When gaseous Hf(NMe2)3(OiPr) (name: tris(dimethylamido)(isopropoxo)hafnium) is calculated with ωB97M-V//ωB97X-D3(BJ), the N 2p share of the orbital emptied by vertical ionization is 69 %, the H 1s share of the orbital emptied by vertical ionization is 18 %, the Hf 5d share of the orbital emptied by vertical ionization is 6 % and the root-mean-square radius of the orbital emptied by vertical ionization is 1.7 Å.
When monoclinic (P21/c) Hf0.5Zr0.5O2 with La on 6.25% of the cation sites and compensating vacancies on 1.56% of the O sites (clamped to the polar phase's (001) plane at +1% biaxial strain, in its own lowest orientation, one quasi-random Hf15Zr15La2O63 cell) is calculated with DFT (r2SCAN) (remark: not checked against measurements), the energy relative to the polar Pca21 film is -22.9 meV per formula unit.
We ran ωB97M-V/C-PCM//B3LYP-D4 on the aqueous cleavage of the Si-Si bond of Si(OH)F-Si on an edge of a ten-atom cage cut from silicon and capped with H, as on a (100) face (a cluster model of silicon) by OH⁻ (3 further explicit waters, etchant at 1 mol/L, associative path) (remark: this method missed its lab check) and found that its Gibbs energy barrier at 25 °C (largest rise from the reactants or any minimum reached first) is 53.0 kJ/mol and its log10 of the Eyring rate per bond in s⁻¹ (25 °C, 1 mol/L of etchant) is 3.5.
We ran RPBE//rev-vdW-DF2 on the reaction CH2CCCCH2* → CH2CCCCH* + H* on Co/Si-terminated CoSi2(110) (remark: not checked against measurements) and found that its reaction energy (each species adsorbed separately) is 0.29 eV.
When an O atom occupying a N lattice site (O_N) in beta-Si3N4 (charge -2, spin 1/2, on the N site with 3 Si at a mean 1.74 Å, about C1 symmetry, nucleus: N with 3 Si at 1.71 to 1.82 Å, 4.45 Å from the atom with the most spin) is calculated with hybrid DFT (HSE06) (remark: this charge is never the stable one), the isotropic ¹⁴N hyperfine coupling a is 25.4 MHz, the axial ¹⁴N hyperfine coupling b (A∥ = a + 2b) is 2.11 MHz, the quadrupole coupling eQVzz/h of ¹⁴N is -2.07 MHz, the field-gradient asymmetry η is 0.05, the net spin on the atom (in its Voronoi cell) is 0.048 electrons and the net s spin on the atom (in its PAW sphere) is 0.008 electrons.
When the gas-phase reaction YCp3 + H2O → YCp2(OH) + CpH is calculated with ωB97M-V//PBE0-D3(BJ) (remark: not checked against measurements; the saddle lies below the separated products; the barrier from the reactants' complex may be much higher), the activation enthalpy at 298 K (one step, from separated reactants) is 15.5 kJ/mol, the Gibbs energy of activation at 298 K and 1 bar (one step, from separated reactants) is 55 kJ/mol, the Gibbs energy of activation at 500 K and 1 bar (one step, from separated reactants) is 84 kJ/mol and the Gibbs energy of activation at 700 K and 1 bar (one step, from separated reactants) is 112 kJ/mol.
We ran harmonic transition-state theory on optB88-vdW//rev-vdW-DF2 on the cleavage of adsorbed TiBr4 into adsorbed TiBr3 and one Br adatom on the Si-terminated (021) face of TiSi2 in the C49 structure (lattice constants ordered a < c < b) (remark: the same calculation in rev-vdW-DF2 missed its lab check on barriers; the surface itself rearranges; DFT didn't follow the whole path) and found that its log10 of the backward rate constant in s⁻¹ (300 °C, per site at unit coverages) is 0.6.
We ran rev-vdW-DF2 on CH3CH2C(C)O adsorbed on Mo(321) and found that its shortest bond from adsorbate C to surface Mo is 2.13 Å, its shortest bond from adsorbate O to surface Mo is 2.08 Å, its longest C-C bond length within the adsorbate is 1.54 Å and its C-O bond length within the adsorbate is 1.39 Å.
When amorphous indium tin zinc oxide (In:Sn:Zn = 3:1:2 in atomic ratio) with interstitial hydrogen (145-atom supercell, sample 1) is calculated with DD-PBE0 + transition-state theory with r2SCAN prefactors (remark: a learned potential made the glass; the activation energy is too high, to judge by measurements), the activation energy of the defect's diffusivity (charge +1, 100 to 400 °C) is 1.15 eV and the log10 of the diffusivity's Arrhenius prefactor in cm²/s (charge +1, 100 to 400 °C) is -2.3.
When C on O's site next to Ga on Si's site in alpha-quartz SiO2 (P3221) (charge -1, spin 1, about C1 symmetry, nucleus: O with 2 Si at 1.62 to 1.63 Å, 2.75 Å from the atom with the most spin) is calculated with r2SCAN on HSE06 geometries, the quadrupole coupling eQVzz/h of ¹⁷O is -4.70 MHz and the net spin on the atom (in its Voronoi cell) is 0.026 electrons.
When gaseous CF2ClBr (name: bromochlorodifluoromethane) is calculated with B2GP-PLYP-D3(BJ)//ωB97X-D3(BJ), the vertical ionization energy is 11.36 eV and the adiabatic ionization energy is 10.99 eV.
When gaseous SnMe2I2 (name: diiododimethyltin) is calculated with B2GP-PLYP-D3(BJ)//ωB97X-D3(BJ) (remark: not checked against measurements; probably a little low, as the bonds to iodine come out too short), the anion vertical detachment energy is 2.58 eV.
We ran DFT (r2SCAN) on wurtzite ZnO with Li on 4.17% of the cation sites and Ga on 4.17% of the cation sites (stress-free, one quasi-random Zn44Li2Ga2O48 cell) (remark: not checked against measurements) and found that its longitudinal sound speed along c at open circuit is 6.40 km/s.
When the reaction Hf(NMe2)4 → Hf(NMe2)3* + NMe2* (Hf(NMe2)4 = tetrakis(dimethylamido)hafnium) on a-InGaZnO4 (6.9 OH/nm²) (1.16 nm² supercell, gas pressure 10 Pa) is calculated with transition-state theory on rev-vdW-DF2//r2SCAN+rVV10 (remark: this method missed its lab check on sticking probabilities; a lower, reacted state exists; crowded by its periodic images; one patch of a glass that a learned potential made; the product can fall back, so it assumes a further step that takes 1 s; the saddle may be that of another motion; the slab has a lower form; with estimated vibrations), the log10 of the net rate per site in s⁻¹, ignoring competing reactions (150 °C) is -10.0, the log10 of the net rate per site in s⁻¹, ignoring competing reactions (250 °C) is -8.2, the log10 of the net rate per site in s⁻¹, ignoring competing reactions (350 °C) is -7.5 and the log10 of the net rate per site in s⁻¹, ignoring competing reactions (450 °C) is -9.1.
We ran DFT (r2SCAN) on AlAs (F-43m, #216) (stretched along [100], otherwise unconstrained) and found that its shortest Al-As distance (among the unstrained crystal's neighbours, at the highest stress) is 2.69 Å and its longest Al-As distance (among the unstrained crystal's neighbours, at the highest stress) is 2.69 Å.
We ran ωB97X-D3(BJ) on the TaCl4 + SiH3Cl abstraction channel of the gas-phase TaCl5 + SiH3 reaction and found that its Hirshfeld charge on the Ta in the first product is 0.54 e, its Si-Cl distance (new bond in the second product) is 2.05 Å, its Si-Cl Mayer bond order (new bond in the second product) is 1.13 and its Hirshfeld charge on the Si in the second product is 0.34 e.
We ran hybrid DFT (HSE06) on aluminum on gallium's site with extra fluorine near the interface of amorphous SiO2 on amorphous InGaZnO4, model 2 (distance from interface 1 into the amorphous InGaZnO4: 2.3 Å) (remark: one site in one model; its depth differs with its charge) and found that its net spin moment (charge state +1) is 0.00 μB.
When a vacancy of O at the head-to-tail 90° domain wall on (011) in polar orthorhombic (Pca21) HfO2 (a twin that exchanges b and c, by the operation (a,c,b), charge 0, defect at (0.25, 0.75, 0.75) of the non-polar parent's cell, 3-fold O site, one defect per 74 Å² of wall, wall moving with oxygen staying in its cation tetrahedron) is calculated with PBEsol on r2SCAN+rVV10 geometries (remark: not checked against measurements), the barrier for the same area of wall without the defect is 0.079 eV.
When gaseous GaH2I⁺ (doublet, cation of: dihydridoiodogallium) is calculated with ωB97X-D3(BJ), the zero-point energy is 0.378 eV.
When Mo2IrB2 (Pnnm, #58) (structure optimized with r2SCAN, axes chosen so that b > a > c) is calculated with LAK, the mean Fermi velocity is 3.63 ×10⁵ m/s.
We ran transition-state theory on optB88-vdW//r2SCAN+rVV10 on tetrakis(dimethylamido)hafnium adsorbed on bare Pt(111) surface (1.07 nm² surface unit cell) (remark: not checked against measurements; its electronic state is in doubt) and found that its Arrhenius activation energy of molecular desorption (250 °C) is 3.56 eV, its log10 of the rate constant of molecular desorption in s⁻¹ (150 °C) is -18.7, its log10 of the rate constant of molecular desorption in s⁻¹ (250 °C) is -10.6, its log10 of the rate constant of molecular desorption in s⁻¹ (350 °C) is -5.1 and its log10 of the rate constant of molecular desorption in s⁻¹ (450 °C) is -1.1.
When Mo–Al vacancy pair in Mo3Al (Pm-3n, #223) is calculated with RPBE + transition-state theory with r2SCAN vibrations (remark: the same calculation in r2SCAN missed its lab check on diffusion in compounds; a lower path may exist), the log10 of the defect's own diffusion coefficient in cm²/s at 300 °C is -15.6.
When a parallel bilayer of MoS2 in AbA BcB stacking (under a vertical pressure of 0.5 GPa, sites lettered from the bottom, anions in capitals) is calculated with HSE06 on r2SCAN+rVV10 geometries (remark: not checked against measurements), the valence band maximum relative to the vacuum above (at Γ) is -5.942 eV, the share of the valence band maximum on layer 1 from the bottom is 47 %, the share of the valence band maximum on layer 2 from the bottom is 53 %, the conduction band minimum relative to the vacuum above (at K) is -4.280 eV, the share of the conduction band minimum on layer 1 from the bottom is 100 % and the share of the conduction band minimum on layer 2 from the bottom is 0.00 %.
When the etch step (*Si)2SiF2 → the surface without it + SiF2(g) (SiF2 leaving; once the site has reacted with 1 F2) on Si(100)-(2×1):F with one F on each dimer atom (surface unit cell of 1.18 nm²) is calculated with RPBE//r2SCAN+rVV10 (remark: r2SCAN+rVV10 missed its lab check on barriers; the saddle may be that of another motion), the activation barrier is 2.19 eV, the reverse barrier (from the adsorbed products) is 0.11 eV and the overall barrier (largest rise from any state to a later one, desorption included) is 2.19 eV.
When the first transition state in the aqueous oxidation of the Si-Si bond of SiH3-SiH3 (a cluster model of silicon) by H2O2 (3 further explicit waters, etchant at 1 mol/L, multistep oxidation; at this point: Si-O forms and 2 H transfers) is calculated with B3LYP-D4/C-PCM, the Si-Si distance (bond to the leaving group) is 2.346 Å, the magnitude of the imaginary frequency is 248 cm-1, the Si-O distance (forming bond) is 2.128 Å and the angle between the forming bond and the bond to the leaving group is 90 degrees.
We ran r2SCAN-D4//ωB97X-D3(BJ) on cleavage of the SiClBrI–Cl bond in gas-phase SiCl2BrI (remark: not checked against measurements) and found that its bond dissociation energy at 0 K is 4.34 eV.
We ran PBE0-D3(BJ) on the gas-phase reaction WF(OH)5 → W(OH)5 + F and found that its bond dissociation enthalpy at 298 K is 426.0 kJ/mol and its reaction entropy at 298 K and 1 bar is 148 J/(mol K).
We ran ωB97M-V//ωB97X-D3(BJ) on the reactant complex for gas-phase oxidative addition of HI to Co(CO)2(NO) to give CoHI(CO)2(NO) (in the singlet electronic state) (remark: not checked against measurements; spin-contaminated) and found that its enthalpy at 298 K relative to the separated reactants is -44.0 kJ/mol.
When the F-vacancy pair (F_O–Vac_O) in monoclinic ZrO2 (charge 0, spin 1/2, on the O site with 4 Zr at a mean 2.21 Å and the O site with 3 Zr at a mean 2.09 Å, about C1 symmetry, nucleus: Zr with 6 O at 2.09 to 2.26 Å, 3.34 Å from the atom with the most spin) is calculated with PBEsol on HSE06 geometries (remark: hardly checked against measurements for such a metal; the orbital term is left out, and may be large; the isotropic part lacks core polarization), the axial ⁹¹Zr hyperfine coupling b (A∥ = a + 2b) is -6.56 MHz.
When AlBr2(a) → AlBr(a) + Br(a) on the Al-terminated (110) face of Al3Ti is calculated with r2SCAN+rVV10//rev-vdW-DF2 (remark: this method puts whole depositions too far uphill), the reaction energy (each species adsorbed separately) is 0.33 eV.
We ran rev-vdW-DF2 on on Ru(10-11), the step Ru(CH3C(CH)C(CH2)CH3)(a) → Ru(a) + CH3C(CH)C(CH2)CH3(a) and found that its Ru-C distance in the transition state (breaking bond) is 2.18 Å, its magnitude of the transition state's imaginary frequency (rigid slab) is 49 cm-1, its net Bader charge on the adsorbate in the transition state is -0.56 e and its zero-point correction to the forward barrier is -0.04 eV.
We ran rev-vdW-DF2//r2SCAN+rVV10 on the reaction [C2H3O2]* + Hf(MeCp)2Me(OMe) → Me* + [C2H3O2]Hf(MeCp)2(OMe)* (Hf(MeCp)2Me(OMe) = methoxo(methyl)bis(methylcyclopentadienyl)hafnium) at a full inhibitor layer of acetic acid (bound by AcOH → C2H3O2* + ½ H2; 6.7 per nm²) on bare Cu(111) surface (1.48 nm² surface unit cell) (remark: not checked against measurements; a higher saddle may lie on the way; an unconfirmed saddle) and found that its transition-state energy (relative to the separated reactants) is 2.25 eV and its activation barrier (from the adsorbed state) is 2.77 eV.